PET-MAD-S 1.6 (machine-learned potential) run on In2YAlN4 (#8) finished: formation enthalpy = -0.81 eV/atom